Simulation summary

Compound & Symmetry & System & experiment & Theory & Remark & Computed electronic band gap [eV] \\
\hline
tetragonal NbRuN & P4/nmm & - & - & HSE & - & 0.00 \\
bcc gold & - & (311) face, film thickness 12.2 Å & bulk Au (Fm-3m): band gap = 0 eV (a metal, no gap) & HSE & - & 0.00 \\
monoclinic ordered Cs$_{0.5}$Rb$_{0.5}$SbS$_{2}$ & C2 & (100) face, film thickness 19.7 Å & - & HSE & - & 2.57 \\
orthorhombic VIr$_{5}$ & Cmmm & - & - & HSE & - & 0.00 \\
Co$_{2}$Pd$_{2}$Ni$_{5}$ & - & (100) film, ~10 Å thick, indexed on the ordered crystal's axes, outermost Co replaced by Mn & - & HSE & - & 0.00 \\
monoclinic Ag$_{2}$Cu$_{3}$F$_{8}$ & C2/m & (110) face, film thickness 10.2 Å & - & HSE12s & - & 4.36 \\
tetragonal AuCu$_{4}$ & I4/mmm & (110) face, film thickness 7.7 Å & - & HSE & - & 0.00 \\
Ag$_{4}$Al$_{3}$ & - & (100) film, ~11 Å thick ({211} of the parent cubic lattice) & - & HSE12s & - & 0.00 \\
rhombohedral ordered Cd$_{0.2}$Hg$_{0.4}$Zn$_{0.4}$S & R3m & (11$\bar{2}$0) face, film thickness 6.0 Å & - & HSEsol+SOC & - & 2.43 \\
tetragonal ordered Sr$_{0.8}$Ca$_{0.2}$O & I4/m & (001) face, film thickness 7.6 Å & - & N12-SX & - & 3.32 \\
tetragonal W$_{2}$CoPt & I4/mmm & (100) face, film thickness 5.6 Å & - & HSE & - & 0.00 \\
tetragonal CeTeCl & P4/nmm & - & - & HSE & doubtful & 0.90 \\
rhombohedral lithium azide & R$\bar{3}$m & (11$\bar{2}$0) face, film thickness 4.9 Å & - & GW (G0W0@r2SCAN) & doubtful & 8.26 \\
rhombohedral Al$_{4}$HfZr$_{2}$C$_{6}$ & R$\bar{3}$m & (0001) face, film thickness 16.3 Å & - & r2SCAN+SOC & - & 0.00 \\
monoclinic Pt$_{8}$PdCu$_{2}$ & C2/m & (001) face, film thickness 11.8 Å & - & v2-sregTM & - & 0.00 \\
Y2Cu2Ga & Immm & - & - & GGA-PBEsol & - & 0.00 \\
orthorhombic ZrPd$_{2}$Si$_{2}$ & Cmc2$_{1}$ & - & - & r2SCAN+D3(BJ)-ATM+SOC & - & 0.00 \\
Sc3Se2S & Immm & (001) surface, 11.4 Å film & - & HISS & - & 0.00 \\
tetragonal MgScZr & I4mm & (110) face, film thickness 11.3 Å & - & r²SCAN & - & 0.00 \\
MnHgSe2 & R-3m & (11-20) surface, 5.0 Å film & - & HSE & - & 0.00 \\
MgYPd4SnPb & C2/m & - & - & r²SCAN & - & 0.00 \\
monoclinic La$_{2}$Ir$_{2}$ZnPd & C2/m & - & - & BEEF-vdW & - & 0.00 \\
orthorhombic Cs$_{3}$AuGe$_{4}$ & Pmmn & (100) face, film thickness 14.2 Å & - & HISS & - & 1.00 \\
orthorhombic ordered CsCuS$_{0.5}$Se$_{0.5}$ & Amm2 & (010) face, film thickness 5.4 Å & - & HSE12s & - & 2.33 \\